With GFN1-xTB (tight binding), we obtain for rhombohedral Si2CGe (R3m) (-0.5% strain applied along the [0001] axis) a calculated band-gap energy of 0.00 eV.
Calculations on SrPbHf2O6 (I-42m) with r²SCAN (remark: doubtful) yield an electron effective mass m* of 0.47 m₀.